DFT results

formula & space group & functional & result \\
\hline
Ba2O7Sb2 & Imma, orthorhombic & the study of doping limits (r²SCAN, against HSE06's band edges) & upper limit of the Fermi level under n-type doping, measured down from the CBM -0.69 eV; Fermi-level limit for hole doping, measured upward from the top of the valence band 0.95 eV \\
divanadium pentoxide & Pnma, orthorhombic & the study of doping limits (r²SCAN+rVV10, against HSE06's band edges) & upper limit of the Fermi level under n-type doping, measured down from the CBM -0.26 eV; Fermi-level limit for hole doping, measured upward from the top of the valence band 1.93 eV \\
Sb4SnTe7 & P-3m1, trigonal & the study of doping limits (r²SCAN+rVV10, against HSE06's band edges) & upper limit of the Fermi level under n-type doping, measured down from the CBM 0.396 eV; Fermi-level limit for hole doping, measured upward from the top of the valence band -0.24 eV \\
AlNO2Zn2 & Cmc2_1, orthorhombic & the study of doping limits (r²SCAN+rVV10, against HSE06's band edges) & upper limit of the Fermi level under n-type doping, measured down from the CBM 0.33 eV; Fermi-level limit for hole doping, measured upward from the top of the valence band 1.90 eV \\
CuHg2InS4 & I-4, tetragonal & the study of doping limits (r²SCAN, against HSE06's band edges) & upper limit of the Fermi level under n-type doping, measured down from the CBM -0.28 eV; Fermi-level limit for hole doping, measured upward from the top of the valence band 0.46 eV \\
Al2BaTe4 & P4/nbm, tetragonal & the study of doping limits (r²SCAN+rVV10, against HSE06's band edges) & upper limit of the Fermi level under n-type doping, measured down from the CBM -0.13 eV; Fermi-level limit for hole doping, measured upward from the top of the valence band 0.11 eV; lesser of the p-type doping limit above EV and the n-type doping limit below EC -0.13 eV \\
InAl2As3 & Cc & the study of doping limits (r²SCAN+rVV10, against HSE06's band edges) & upper limit of the Fermi level under n-type doping, measured down from the CBM -0.131 eV; Fermi-level limit for hole doping, measured upward from the top of the valence band -0.35 eV \\
praseodymium indate & Pnma, orthorhombic & the study of doping limits (r²SCAN, against HSE06's band edges) & upper limit of the Fermi level under n-type doping, measured down from the CBM 0.21 eV; Fermi-level limit for hole doping, measured upward from the top of the valence band 0.69 eV; lesser of the p-type doping limit above EV and the n-type doping limit below EC 0.21 eV \\
Cu2Hg3S4 & C2/c & the study of doping limits (r²SCAN+rVV10, against HSE06's band edges) & upper limit of the Fermi level under n-type doping, measured down from the CBM 0.14 eV; Fermi-level limit for hole doping, measured upward from the top of the valence band 0.01 eV; max(n-type doping limit below CBM, p-type doping limit above VBM) 0.14 eV \\
InSbS4 & P2/m & the study of doping limits (r²SCAN+rVV10, against HSE06's band edges) & upper limit of the Fermi level under n-type doping, measured down from the CBM -0.31 eV; Fermi-level limit for hole doping, measured upward from the top of the valence band 0.65 eV; lesser of the p-type doping limit above EV and the n-type doping limit below EC -0.31 eV \\
BaTe3Zr & Pnma, orthorhombic & the study of doping limits (r²SCAN, against HSE06's band edges) & upper limit of the Fermi level under n-type doping, measured down from the CBM -0.58 eV; Fermi-level limit for hole doping, measured upward from the top of the valence band -0.62 eV \\
NaCl-type gallium mononitride & - & the study of doping limits (r²SCAN, against HSE06's band edges) & upper limit of the Fermi level under n-type doping, measured down from the CBM -0.19 eV; Fermi-level limit for hole doping, measured upward from the top of the valence band 0.94 eV \\
GeLiO5Ta & C2/c, monoclinic & the study of doping limits (r²SCAN, against HSE06's band edges) & upper limit of the Fermi level under n-type doping, measured down from the CBM 1.58 eV \\
Ca2CdP2 & Cmc2_1, orthorhombic & the study of doping limits (r²SCAN, against HSE06's band edges) & upper limit of the Fermi level under n-type doping, measured down from the CBM 0.353 eV; Fermi-level limit for hole doping, measured upward from the top of the valence band 0.23 eV \\
CaGe2O7Zr & C2, monoclinic & the study of doping limits (r²SCAN, against HSE06's band edges) & upper limit of the Fermi level under n-type doping, measured down from the CBM 1.50 eV; Fermi-level limit for hole doping, measured upward from the top of the valence band 1.96 eV \\
kesterite Ag2Se4SiZn & - & the study of doping limits (r²SCAN, against HSE06's band edges) & upper limit of the Fermi level under n-type doping, measured down from the CBM 0.73 eV; Fermi-level limit for hole doping, measured upward from the top of the valence band 0.24 eV \\
In2Ga4O9 & P-3c1 & the study of doping limits (r²SCAN, against HSE06's band edges) & upper limit of the Fermi level under n-type doping, measured down from the CBM -0.87 eV; Fermi-level limit for hole doping, measured upward from the top of the valence band 1.29 eV \\
CaZrN2 & R-3m & the study of doping limits (r²SCAN, against HSE06's band edges) & upper limit of the Fermi level under n-type doping, measured down from the CBM -1.07 eV; Fermi-level limit for hole doping, measured upward from the top of the valence band 0.55 eV; lesser of the p-type doping limit above EV and the n-type doping limit below EC -1.07 eV \\
Ag2BeS4Sn & I-42m, tetragonal & the study of doping limits (r²SCAN+rVV10, against HSE06's band edges) & upper limit of the Fermi level under n-type doping, measured down from the CBM 0.142 eV; Fermi-level limit for hole doping, measured upward from the top of the valence band -0.03 eV \\
calcium carbodiimide & R-3m, rhombohedral & the study of doping limits (r²SCAN+rVV10, against HSE06's band edges) & upper limit of the Fermi level under n-type doping, measured down from the CBM -0.01 eV; Fermi-level limit for hole doping, measured upward from the top of the valence band 0.83 eV \\
ilmenite-type O3SnTi & - & the study of doping limits (r²SCAN+rVV10, against HSE06's band edges) & upper limit of the Fermi level under n-type doping, measured down from the CBM 0.37 eV; Fermi-level limit for hole doping, measured upward from the top of the valence band 0.08 eV \\
ZnBeO2 & I-42d & the study of doping limits (r²SCAN, against HSE06's band edges) & upper limit of the Fermi level under n-type doping, measured down from the CBM 0.04 eV; Fermi-level limit for hole doping, measured upward from the top of the valence band 0.48 eV \\
CsP3Zn4 & P4/mmm, tetragonal & the study of doping limits (r²SCAN, against HSE06's band edges) & upper limit of the Fermi level under n-type doping, measured down from the CBM -0.23 eV; Fermi-level limit for hole doping, measured upward from the top of the valence band -0.31 eV \\
InS3Si & P-31m, trigonal & the study of doping limits (r²SCAN+rVV10, against HSE06's band edges) & upper limit of the Fermi level under n-type doping, measured down from the CBM -0.51 eV; Fermi-level limit for hole doping, measured upward from the top of the valence band 1.06 eV \\
sulvanite Cu3NbTe4 & P-43m & the study of doping limits (r²SCAN, against HSE06's band edges) & upper limit of the Fermi level under n-type doping, measured down from the CBM 0.03 eV; Fermi-level limit for hole doping, measured upward from the top of the valence band -0.31 eV; lesser of the p-type doping limit above EV and the n-type doping limit below EC -0.31 eV \\
α-copper(I) gallium oxide & - & the study of doping limits (r²SCAN, against HSE06's band edges) & upper limit of the Fermi level under n-type doping, measured down from the CBM 0.64 eV; Fermi-level limit for hole doping, measured upward from the top of the valence band -0.70 eV; lesser of the p-type doping limit above EV and the n-type doping limit below EC -0.70 eV \\
Cl2Cu2Te & P-1, triclinic & the study of doping limits (r²SCAN+rVV10, against HSE06's band edges) & upper limit of the Fermi level under n-type doping, measured down from the CBM -0.53 eV \\
Ag2GaInSe2Te2 & C2, monoclinic & the study of doping limits (r²SCAN+rVV10, against HSE06's band edges) & upper limit of the Fermi level under n-type doping, measured down from the CBM 0.262 eV; Fermi-level limit for hole doping, measured upward from the top of the valence band 0.10 eV \\
AgSbSe & Pnma, orthorhombic & the study of doping limits (r²SCAN+rVV10, against HSE06's band edges) & upper limit of the Fermi level under n-type doping, measured down from the CBM 0.28 eV; Fermi-level limit for hole doping, measured upward from the top of the valence band -0.55 eV \\
CuGaMg2Se4 & I-42m, tetragonal & the study of doping limits (r²SCAN, against HSE06's band edges) & upper limit of the Fermi level under n-type doping, measured down from the CBM 0.57 eV; Fermi-level limit for hole doping, measured upward from the top of the valence band 0.61 eV \\
CsMgTbTe3 & Cmcm, orthorhombic & the study of doping limits (r²SCAN+rVV10, against HSE06's band edges) & upper limit of the Fermi level under n-type doping, measured down from the CBM -0.13 eV; Fermi-level limit for hole doping, measured upward from the top of the valence band 0.00 eV; max(n-type doping limit below CBM, p-type doping limit above VBM) 0.00 eV \\
Ag2CdGeS2Te2 & C2, monoclinic & the study of doping limits (r²SCAN, against HSE06's band edges) & upper limit of the Fermi level under n-type doping, measured down from the CBM 0.23 eV; Fermi-level limit for hole doping, measured upward from the top of the valence band 0.29 eV \\